Computed values

HSE06+D3(BJ) run on Hf3ZrTaS10 (P3m1), Nb substituting for Hf (site 2 of 3), 1 in 9 finished: DOS within ~0.4 eV of E_F = 0.241 states/eV per atom
MS-B86bl run on Au4Ti (No. 87), (100)-oriented surface, t_film = 6.5 Å finished: DOS within ~0.2 eV of E_F = 0.673 states/eV per atom
HSE06 run on ZnCoRhTa (No. 216), (110)-oriented surface, t_film = 4.2 Å finished: computed electronic band gap = 0.0 eV
optB88-vdW run on Sn2Ag2Mg2Sr (No. 166), neutral antisite strontium on the magnesium sublattice (Sr_{Mg}), 28-atom cell, chemical potentials of the pure elements (remark: doubtful: it includes the strain energy of another functional's geometry) finished: E_form = 0.6 eV
r²SCAN run on Al5Y4La (No. 123) finished: E_f = -0.4 eV atom⁻¹
HSE06 run on Cd4SnSe5 (C2/m), neutral Sn-on-Se antisite (site 1 of 3), 30-atom cell, from the pure elements (remark: doubtful: it includes the strain energy of another functional's geometry) finished: E_form = 2.2 eV
r²SCAN run on PdZrSb (No. 62), (001)-oriented surface, t_film = 15.8 Å finished: surface energy γ = 1.5 J m-2
PBEsol run on ZnNi9Sb2 (No. 123) finished: DOS within ~0.4 eV of E_F = 0.828 states/eV per atom, spin polarization near the Fermi level = -6.32 %, highest spin moment of any atom = 0.162 Bohr magnetons
PET-OMat-S (machine-learned potential) run on Ga2PdPtLa (No. 129) finished: E_f = -0.9 eV atom⁻¹
N12 run on RbScIn2Cl6 (R3), neutral Cl interstitial, 30-atom cell (remark: doubtful) finished: net spin magnetic moment per cell = 0.000 Bohr magnetons, highest spin moment of any atom = 0.000 Bohr magnetons
r2SCAN+SOC run on TiMo5IrAg (Pmm2), Cd substituting for Ag, 1 in 4 finished: substitutional energy = -0.2 eV
r2SCAN+SOC run on AuPd6Pt (No. 123), neutral palladium-site vacancy (V_{Pd}) (next to 4 Au and 8 Pd), 32 atoms/cell finished: DOS within ~0.4 eV of E_F = 1.387 states/eV per atom